Computed values

* underdense amorphous InGaZnO4 of density 4.75 g/cm³, Zn atom (neighbours O at 1.90, 1.99, 2.01 and 2.02 Å; nearest metal In at 2.97 Å; 4.32 Å from the defect) at an O vacancy (charge +1; the missing O was bonded to 1 In and 2 Zn; nearest metals In at 1.9 Å, Zn at 2.4 Å, Zn at 2.7 Å, Ga at 3.2 Å and Ga at 3.4 Å): LAK on r²SCAN geometries (remark: not checked against measurements; a learned potential made the glass; the isotropic part lacks core polarization; this form is never the stable one in HSE06) ⁶⁷Zn isotropic hyperfine parameter A_iso 21.1 MHz, smallest-magnitude principal value of the ⁶⁷Zn hyperfine tensor 20.3 MHz, zinc-67 principal hyperfine parameter A of intermediate magnitude 20.6 MHz, ⁶⁷Zn hyperfine principal value (largest in magnitude) 22.4 MHz